| Compound | Space group | Functional | Result |
|---|---|---|---|
| hexagonal Y2O2S | P-3m1 | r2SCAN meta-GGA | mean on site force constant (Y) 215 N/m; mean on site force constant (O) 169 N/m; mean on site force constant (S) 117 N/m |
| monoclinic Cu<sub>6</sub>Sn<sub>5</sub> | - | DFT (PBEsol) | highest phonon energy 29 meV |
| Ba<sub>2</sub>MnAs<sub>2</sub> | Ibam | r2SCAN+rVV10 | net moment 0.00 μB per atom |
| GaCr<sub>4</sub>Se<sub>8</sub> | F-43m | r2SCAN meta-GGA | net moment 0.85 μB per atom |